DFT results

According to r2SCAN+rVV10//rev-vdW-DF2, H₂ on CH₂CHCHCH₂-precovered Mo(110) (1.8 CH₂CHCHCH₂/nm²) (1.12 nm² cell) (remark: the same calculation in rev-vdW-DF2 missed its lab check on clean surfaces; the layer has a lower arrangement that the search missed) has an adsorption energy (negative if bound) of -0.63 eV.